Calculated properties

PBEsol ΔSCF on r2SCAN geometries gives C on Al's site next to C on O's site in α-Al2O3 (R-3c) (charge -1, atom: C with 1 C at 1.32 Å and 2 O at 1.43 to 1.46 Å, part of the defect) (remark: such values missed their lab check; less sure, as charge may have moved towards the hole) a C 1s binding energy minus that of carbon substituting for aluminum in charge state +1 of -4.61 eV.
r²SCAN gives an O vacancy with added Cl near the interface of amorphous SiO2 on amorphous InGaZnO4 (3.3 Å into the amorphous InGaZnO4 from interface 1) (remark: one site in one model; includes a wider rearrangement of the stack; not checked against measurements) an energy released on binding a free Cl atom, with the defect in charge state +1 both before and after of 3.15 eV.
PBEsol on HSE06 geometries gives a Mg-for-Ga substitution in wurtzite gallium nitride (P6₃mc, #186) (charge 0, spin 1/2, about C1 symmetry, nucleus: Ga with 4 N at 1.91 to 1.96 Å, 1.91 Å from the atom with the most spin, mean of 2 alike, the lower in isotropic coupling's size of 2 such) (remark: may not be the lowest state of this charge; the cell is far too small for this state; not a gapped ground state in this method; the isotropic part lacks core polarization) an A_iso(⁶⁹Ga) of -15.0 MHz and a b(⁶⁹Ga) (axial hf term, A∥ = a + 2b) of -0.61 MHz.
PBE0-D3(BJ)//ωB97X-D3(BJ) gives the Mo(CO)₅⁻ + CO channel of dissociative attachment to Mo(CO)₆ in the gas phase (remark: not checked against measurements) a thermochemical threshold E_th(0 K) of -0.27 eV.
LAK on r2SCAN geometries predicts that Al-doped Ge (Fd-3m, 3.12 at.% substitutional Al, 1.4×10²¹ cm⁻³) (periodic dopants in the neutral charge state, undoped r2SCAN lattice vectors, spin-orbit effects omitted, bottom of the conduction band taken at L) (remark: not checked against measurements) has a doped-to-undoped band velocity ratio at the Fermi surface, corrected for supercell band folding of 0.99, a retained spectral weight (unfolded band, Fermi surface) of 92 %, an aluminum admixture in the band at the Fermi energy of 3.4 % and a fraction of the band on the replaced host atom prior to doping, at the Fermi surface of 3.1 %.
r2SCAN+rVV10 predicts that a full inhibitor layer of benzaldehyde (bound by benzaldehyde → C7H5O* + ½ H2) on Cu (111), bare (1.48 nm² supercell, coverage of 4.7 molecules/nm²) (remark: this method missed its lab check on layers' densities and losses; the full layer is unfavourable at 200 °C and 100 Pa; this layer may not form) has a mean reaction energy per molecule of -0.37 eV and a re-adsorption reaction energy of the least strongly bound molecule of -0.16 eV.
rev-vdW-DF2 gives CO₂* → CO* + O* on Ru(101̄1) (remark: not checked against measurements) a reaction energy for separately adsorbed reactants and products of -1.28 eV.
RPBE predicts that F at the Σ5 (310)[001] symmetric tilt grain boundary in bcc Mo (1.27 solute atoms per nm²) (remark: the same calculation in r2SCAN missed its lab check) has a segregation energy at the most stable site, relative to the most stable site in bulk Mo (negative = bound) of -2.11 eV.
CCSD(T)//ωB97X-D3(BJ) predicts that dissociative ionization of gas-phase AsCl₂Br by electron impact to give AsCl₂⁺ + Br + 2e⁻ (remark: not checked against measurements) has a thermochemical threshold E_th(0 K) of 11.14 eV.
ωB97M-V//ωB97X-D3(BJ) gives the gas-phase reaction CH3C(O)OH + Si(NH2)4 → NH3 + Si(NH2)3(OC(O)(CH3)) (second reactant: a molecular model of an amino group; surface modeled: silicon nitride) (remark: not checked against measurements) an enthalpy of the singlet transition state relative to the separated reactants at 298 K of -17.7 kJ/mol.
r2SCAN on r2SCAN+rVV10 geometries predicts that 2H-WSe₂ (space group P63/mmc) with Nb replacing 4.17% of the W atoms (6.7×10²⁰ cm⁻³) (charge-neutral periodic doped supercell of the layered bulk, at the pristine r2SCAN+rVV10 lattice parameters) (remark: the same calculation in HSE06 missed its lab check) has a SOC correction to m*_opt for the undoped host with rigid bands filled to the same hole density of -11 %.
LDA on r2SCAN+rVV10 geometries gives a ferroelectric o-phase (Pca21) ZrO₂ (001) layer between two grounded Ta (110) contacts (8 cation layers thick, bcc Ta strained to match the film, single domain with abrupt interfaces, polarization relative to cubic fluorite) (remark: the same calculation in HSE06 missed its lab check) an n-type Schottky barrier with polarisation pointing away from the interface of 0.84 eV, a Schottky barrier for electrons Φ_Bn (P toward the contact) of 1.00 eV, a depth of the valence-band maximum below the electrode Fermi level (P away from the interface) of 2.99 eV and a depth of the valence-band maximum below the electrode Fermi level (P toward the interface) of 2.84 eV.
LAK on r2SCAN geometries predicts that 4H-SiC (P63mc) with Sn on 0.781% of the C sites (3.8×10²⁰ cm⁻³) (periodic array of neutral dopants, site beside 4 Si (hexagonal), at the undoped r2SCAN lattice, site symmetry 3m, no spin-orbit coupling) (remark: not checked against measurements) has a computed undoped host band gap of 3.008 eV.
HSE06-D3(BJ)//r2SCAN+rVV10 gives trimethylaluminium adsorbed on a full inhibitor layer of (dimethylamino)trimethylsilane (bound by SiMe3(NMe2) + H* → SiC3H9* + C2H7N; 2.8 per nm²), less one molecule per cell, on amorphous SiO2 with 4.1 OH per nm² (1.45 nm² cell) (remark: not checked against measurements; one patch of a glass that a learned potential made; the slab has a lower form) a molecular ΔE_ads (negative for binding) of -0.95 eV.
optB88-vdW on rev-vdW-DF2 geometries gives an ordered monolayer of the alcohol C8H18O (R-OH → RO* + H*, R = octyl, H* on a surface anion) on pristine m-HfO₂(001) (1-molecule cell, 3.79 molecules/nm²) (remark: this kind of calculation missed its lab check; such changes were mostly too negative) a work function shift ΔΦ on coating (vacuum-level step, excluding band bending) of -1.42 eV.
HISS gives F_i in a-In-Ga-Zn-O (In:Ga:Zn = 1:3:6) (E_F at the CBM, referenced to ½F₂) (remark: a learned potential made the glass; not checked against measurements) a SD of E_form over sites (charge state -1) of 0.35 eV.
HSE06 on r2SCAN geometries predicts that interstitial W (Wᵢ) diffusion in Ti₂AlN (P6₃/mmc, #194) (remark: not checked against measurements; a lower, disordered structure isn't counted; a hybrid on so coarse a k-mesh is unreliable in a metal) has a migration barrier within the (001) plane of 0.46 eV.
r2SCAN+rVV10 predicts that the reaction Sn* + 2 Ga(CH3)3(g) → [2 Ga in Sn's place, with 2 CH3 adsorbed]* + Sn(CH3)4(g) at a top Sn atom (originally bonded to 5 O) on SnO₂ (rutile, P4₂/mnm, clean (110) surface) (A = 1.29 nm² per surface cell) (remark: not checked against measurements; a state may be metastable; sensitive to the slab's thickness) has a conversion energy ΔE_conv of -4.00 eV.
r2SCAN+rVV10 predicts that Al_2 on fully CH₃-terminated Si(111) (one CH₃ on each top Si atom) (most stable isomer lying flat on the surface) has a shortest Al-Al distance in the cluster of 2.70 Å, a d_min to surface H of 2.75 Å, an overall charge state of the cluster from Bader charge analysis of 0.05 e, a net spin magnetization of the cluster by Hirshfeld partitioning of 1.8 μ_B and a binding energy of the cluster to the surface, relative to the free cluster in the same frozen geometry (positive if bound) of 0.41 eV.
r²SCAN predicts that oxygen vacancy (V_O) in amorphous indium gallium zinc oxide with In:Ga:Zn = 2:1:1 (averaged over sites) (remark: a learned potential made the glass; not checked against measurements) has a minimum one-hop energy barrier for vacancy migration, charge +2 of 0.61 eV.
scalar-relativistic LDA predicts that an isolated neutral Ag–Ag atom pair (lowest-energy electronic solution found, vs. two non-interacting atoms) (remark: not checked against measurements) has an E_int at R = 0.35 Å of 8587.1 eV, an E_int at R = 0.4 Å of 5896.9 eV, an E_int at R = 0.45 Å of 4237.8 eV, an E_int at R = 0.5 Å of 3142.5 eV, an E_int at R = 0.6 Å of 1789.8 eV and an E_int at R = 0.7 Å of 1018.2 eV.
HSE06 gives a Mg-for-Li substitution in trigonal lithium niobate (remark: this method missed its lab check on levels) a zero-phonon line energy E_ZPL for capture of a hole by the defect with charge 0 of 4.72 eV, a d_FC (hole capture, initial charge state 0) of 0.65 eV, a mean energy of the phonons coupled to hole capture by a centre of charge 0 of 79 meV, a Huang–Rhys factor (lower bound) for hole capture in the 0 charge state of 8.3, a classical barrier ΔE_b for non-radiative hole capture in the 0 charge state of 6.34 eV and a photoluminescence peak energy for radiative recombination of a valence-band hole with the defect in charge state 0 of 4.07 eV.
CCSD(T)//ωB97X-D3(BJ) gives gaseous As(tBu)Cl2 (name: (tert-butyl)dichloroarsine) a vertical ionization energy of 9.40 eV.
r2SCAN-D4//ωB97X-D3(BJ) predicts that gaseous MoSF⁻ (quintet, anion of: fluorosulfidomolybdenum) (remark: a ground state's spin is unsure) has a quintet-to-triplet electronic energy change of 0.47 eV.